Task: estimate the DFT-LDA result for Pca2₁ ZrO2 with Ca on 3.12% and Nb on 6.25% of the cation sites (fully relaxed at zero stress, one Zr29Nb2CaO64 special quasirandom structure, uniform switching path that exchanges the polar and spacer layers) (remark: not checked against measurements).
Answer: relative energy of the reversed state (initial state = 0, dopants not redistributed) -0.1 meV per formula unit and half the switched polarization along c 56.9 μC/cm2

Task: estimate the GGA-PBEsol result for the band of the symmetric Si-C stretch of CH3 bonded to Si (one mode per cell) at the reacting site after the step O-H* + SiMe3(NMe2) → O-SiMe3* + HNMe2 on hydroxylated bixbyite Y2O3(111) surface with 3.1 bridging OH/nm² (A_cell = 1.9 nm²) (remark: not checked against measurements; the product may have lower forms; rough, from few k-points).
Answer: absolute IR intensity A per cell (E ∥ surface, both directions summed) 0.5 km/mol

Q: What does r²SCAN give for the point defect Na_Ga in β-gallia (Ga sublattice position coordinated by 6 O atoms, mean separation 2.00 Å, total spin magnetization 1 μB (charge state +1), 0 μB (charge state 0)) (remark: the spin is unsure; from an extrapolated curve; such values missed their lab check)?
A: The ΔE_rel at q = +1, initial geometry q = 0 is 0.50 eV and the Huang–Rhys factor S for relaxation in charge state +1 from the geometry of charge state 0 is 11.

Q: What does rev-vdW-DF2 give for Rh(CH2CHCH2)(CO)(ads) on Rh(100)?
A: The minimum Rh(ads)-Rh(surf) bond distance is 2.56 angstrom, the shortest C–Rh bond length between adsorbate and surface is 2.03 angstrom, the longest C–C bond in the adsorbed species is 1.47 angstrom, the length of the longest Rh-C bond within the adsorbed species is 2.29 angstrom, the d_Rh–H of the adsorbed species is 1.94 angstrom and the d_C–H of the adsorbed species is 1.15 angstrom.

Task: estimate the r²SCAN+rVV10 result for the band of the Hf-O stretch of OH bonded to Hf (mixed with the antisymmetric Hf-O stretch of O bonded to two Hf; one mode per cell) at the reacting site after the step Hf-O-H* + HfCl4 → Hf-O-HfCl3* + HCl (earlier: HfCl4 binds at O-H and loses Cl as HCl, then H2O replaces the grafted group's Cl with OH, releasing HCl (three times)) on (101)-oriented alpha-cristobalite SiO2 with 4.9 Q3 Si-OH surface sites per nm² (A_cell = 1.6 nm²) (remark: the product may have lower forms).
Answer: avg. bond length (stretching bonds) 1.959 angstrom and interatomic force constant along the bond axis, from the Cartesian Hessian 20.3 eV/Å²

Task: estimate the GGA-PBEsol result for 1L CuLaP2S6 (CuInP2S6 prototype) (P down, relaxed from a polar starting geometry) (remark: not checked against measurements; another form is lower than the polar one).
Answer: theoretical VBM–CBM gap 2.0 eV

Task: estimate the r²SCAN+rVV10 result for the band of the C-C stretch of CH3 bonded to C (mixed with the wag of SiH2 bonded to N and O; the lower in wavenumber of 2 such; 2 modes per cell) at the reacting site before the step O-H* + O-SiH2(NEt2)* → (O)2SiH2* + HNEt2 (earlier: SiH2(NEt2)2 binds at O-H and loses NEt2 as HNEt2) on amorphous InGaZnO4 surface with 6.9 OH groups per nm² (A_cell = 1.2 nm²) (remark: not checked against measurements; one small patch, and a learned potential made the glass).
Answer: integrated IR absorption intensity per cell, polarised along the surface normal 19 km/mol

Q: What does TASK on r²SCAN geometries give for Tl-doped ZnO (P63mc, 1.39% of Zn sites substituted, 5.9×10²⁰ cm⁻³) (periodically repeated neutral dopants, lattice constants fixed at the undoped r2SCAN values, no SOC) (remark: not checked against measurements; its carriers are neither clearly free nor bound)?
A: The mean energy of the minority-spin Tl s level in the conduction band (above the valence band edge) is 2.22 eV, the bottom of the minority-spin Tl s level in the conduction band (above the valence band edge) is 2.14 eV, the top of the minority-spin Tl s level in the conduction band (above the valence band edge) is 2.31 eV, the filling of the minority-spin Tl s level in the conduction band is 0.0 % and the share on Tl of the minority-spin Tl s level in the conduction band is 31 %.

Task: estimate the RPBE//r²SCAN+rVV10 result for the removal of one surface atom as Nb(g) on initially bare Nb(110), after adsorbing 26.1 H per nm² (0.92 nm² cell) (remark: not checked against measurements; an upper bound).
Answer: lowest-energy removal cost among the sites examined, any ligands taken off the surface 7.96 eV

Task: estimate the r²SCAN result for the recoil ejection of Cl from the surface of hydroxylated monoclinic HfO2(001), with 7.6 bridging OH per nm², then modified (added HCl: 5.7 per nm²) (kick along the outward normal to the Cl atom, which has no covalent bonds to the surface and is outermost, 1.06 nm² cell at 0 K).
Answer: Cl-H distance at its nearest contact with the surface (before the kick) 1.91 Å and atoms-in-molecules (AIM) charge on the kicked Cl before the impulse -0.73 e

Task: estimate the PBEsol ΔSCF on r²SCAN+rVV10 geometries result for a surface Al atom (bonded to 7 Al, and to F of the adsorbate; 0.1 Å above the adsorbate-free surface's top heavy atom) beside reacted ClF3 (split into Cl (on Al) and 3 × F (on Al)) on clean Al(111) (coverage = 0.91/nm2) (remark: its lab check passed, but had no case like this; other products may be lower).
Answer: EB(Al 2p3/2) (EF = 0, calibrated to one experimental line) 73.37 eV and Al 2p3/2 relative binding energy (substrate line set to zero) 0.73 eV

Task: estimate the RPBE-D3//r²SCAN+rVV10 result for EtOH adsorbed on bare rutile GeO2(110) (coverage 0.93 per nm², intact) (remark: depends on the slab's thickness).
Answer: ΔE_ads (negative means binding) -1.39 eV